1. Ge6TeSe2S3 (P1): PBE0 (remark: doubtful: it includes the strain energy of another functional's geometry) energy relative to the composition-weighted average of Ge6TeSe5 and Ge6TeS5 in their Cm forms 1.297 meV per atom